Calculations on MgLa3Ru (space group #221) (on the lattice of MgLa3Fe) with r2SCAN-L yield a density of states within about 0.2 eV of the Fermi energy of 0.989 states/eV per atom.
With DFT (LDA), we obtain for PdAl2 (space group #225) (-1.5% biaxial strain in the (110) plane) a density of states within about 0.2 eV of the Fermi energy of 0.377 states/eV per atom, an average Fermi velocity of 10.56 10⁵ m/s, a strain energy per atom of 4.026 meV/atom and an avg. in-plane stress (+ = tension) of -2.739 GPa.
With DFT (r2SCAN), we obtain for GdYSb2 (space group R-3m) (on the lattice of GdYAs2) a density of states within about 0.2 eV of the Fermi energy of 0.138 states/eV per atom, a degree of spin polarisation around E_F of 4.88 % and a maximum spin magnetic moment on a single atom of 6.804 μB.
With DFT-PBEsol, we obtain for MgPtNiIn (space group F-43m) (-1% uniaxial strain along [111]) a density of states within about 0.2 eV of the Fermi energy of 0.507 states/eV per atom, an average Fermi velocity of 6.704 10⁵ m/s, a strain energy per atom of 1.040 meV/atom and a uniaxial stress (+ tensile, − compressive) of -2.060 GPa.
Calculations on UFeS3 (space group Cmcm) (+1.6% uniaxial strain along [001]) with DFT-PBEsol yield a density of states within about 0.2 eV of the Fermi energy of 1.377 states/eV per atom, a degree of spin polarisation around E_F of 88.40 %, a maximum spin magnetic moment on a single atom of 1.648 μB, a strain energy per atom of 1.616 meV/atom and a uniaxial stress (+ tensile, − compressive) of 1.830 GPa.
With DFT (LDA), we obtain for Nb2Ti2BiSb (space group #107) (on the lattice of Zr2Ti2BiSb) a density of states within about 0.2 eV of the Fermi energy of 0.918 states/eV per atom.
With DFT-PBEsol, we obtain for Cd7Cu (space group #69) (on the lattice of Ag7Cu) a density of states within about 0.2 eV of the Fermi energy of 0.316 states/eV per atom.
With SOGGA, we obtain for Fe4CoSb4 (space group #87) a density of states within about 0.2 eV of the Fermi energy of 0.909 states/eV per atom, a degree of spin polarisation around E_F of -43.67 % and a maximum spin magnetic moment on a single atom of 2.334 μB.
With DFT (LDA), we obtain for SnSi4C (space group #44) a density of states within about 0.2 eV of the Fermi energy of 0.171 states/eV per atom.
Calculations on ScPdNS (space group #123) (on the lattice of ScNiNS) with DFT (LDA) yield a density of states within about 0.2 eV of the Fermi energy of 0.232 states/eV per atom and an average Fermi velocity of 8.914 10⁵ m/s.
Calculations on NbW7 (space group #123) (+2.4% uniaxial strain along [110]) with DFT-PBEsol yield a density of states within about 0.2 eV of the Fermi energy of 0.380 states/eV per atom, a strain energy per atom of 11.56 meV/atom and a uniaxial stress (+ tensile, − compressive) of 9.539 GPa.
Calculations on Y3GeN (space group #221) with DFT-PBEsol yield a density of states within about 0.2 eV of the Fermi energy of 0.552 states/eV per atom.
Calculations on Nd2Ni4AlSi3 (space group #115) with BEEF-vdW yield a density of states within about 0.2 eV of the Fermi energy of 1.031 states/eV per atom, a degree of spin polarisation around E_F of 38.21 % and a maximum spin magnetic moment on a single atom of 3.042 μB.
Calculations on AlCu6 (space group C2/m) (on the lattice of CoCu6) with hybrid DFT (HSE06) yield a density of states within about 0.2 eV of the Fermi energy of 0.221 states/eV per atom.
With optB88-vdW, we obtain for In2Al2NAs3 (space group Amm2) (+2.25% shear strain between [100] and [001]) (remark: doubtful: the average over energy may be far from the value at the Fermi level itself, and can even change the other way) a density of states within about 0.2 eV of the Fermi energy of 0.131 states/eV per atom.
With WC, we obtain for Fe2Pt7 (space group P-31m) (+0.5% uniaxial strain along [0001]) a density of states within about 0.2 eV of the Fermi energy of 0.896 states/eV per atom, a degree of spin polarisation around E_F of -22.86 % and a maximum spin magnetic moment on a single atom of 3.186 μB.